DFT results

compound & case & method & remark & result \\
\hline
NH₂-covered Ir(100) & periodic surface cell of 1.19 square nanometres & rev-vdW-DF2 & - & mean formation energy per adsorbate at 0.8 per nm², against NH₃(g) and H₂(g) -1.09 eV; mean formation energy per adsorbate at 3.4 per nm², against NH₃(g) and H₂(g) -1.04 eV; mean formation energy per adsorbate at 5.0 per nm², against NH₃(g) and H₂(g) -0.96 eV; mean formation energy per adsorbate at 6.7 per nm², against NH₃(g) and H₂(g) -0.89 eV; mean formation energy per adsorbate at 7.6 per nm², against NH₃(g) and H₂(g) -0.76 eV; mean formation energy per adsorbate at 8.4 per nm², against NH₃(g) and H₂(g) -0.64 eV \\
an adlayer of atomic F on Al-terminated Ni2Al3(10-11) & 1.21 nm² cell & rev-vdW-DF2 & not checked against measurements; the surface itself rearranges & adlayer formation energy per adsorbate at 6.6/nm², with gas-phase F₂ as the reference state -4.63 eV; adlayer formation energy per adsorbate at 8.3/nm², with gas-phase F₂ as the reference state -4.63 eV; adlayer formation energy per adsorbate at 10.8/nm², with gas-phase F₂ as the reference state -4.59 eV; adlayer formation energy per adsorbate at 12.4/nm², with gas-phase F₂ as the reference state -4.56 eV; adlayer formation energy per adsorbate at 17.4/nm², with gas-phase F₂ as the reference state -4.46 eV \\
an adlayer of CH3C on Al/Cu-terminated θ-CuAl2(101) & 1.41 nm² cell & rev-vdW-DF2 & not checked against measurements; the surface itself rearranges; at best metastable in rev-vdW-DF2 & mean formation energy per adsorbate at 7.1 per nm², against CH₄(g) and H₂(g) 2.36 eV \\
an adlayer of OH on Rh(100) & 1.16 nm² cell & RPBE//rev-vdW-DF2 & lies above a mixture of thinner and denser layers in rev-vdW-DF2 & mean formation energy per adsorbate at 5.2 per nm², against H₂O(g) and H₂(g) 0.00 eV; mean formation energy per adsorbate at 8.6 per nm², against H₂O(g) and H₂(g) 0.13 eV \\
adlayer of MeCp on Al-terminated D023-ZrAl3(110) & periodic surface cell of 2.45 square nanometres & RPBE//rev-vdW-DF2 & not checked against measurements; lies above a mixture of thinner and denser layers in rev-vdW-DF2 & mean formation energy per adsorbate at 3.3 per nm², against CH₄(g) and H₂(g) 7.44 eV \\
Al-terminated NiAl(100) with an adlayer of Al(CH₃) & periodic surface cell of 1.0 square nanometres & RPBE//rev-vdW-DF2 & not checked against measurements; at best metastable in rev-vdW-DF2; a forced packing, past saturation & adlayer formation energy per adsorbate at 11.0/nm², with bulk Al, gaseous CH₄ and gaseous H₂ as reference states 1.04 eV \\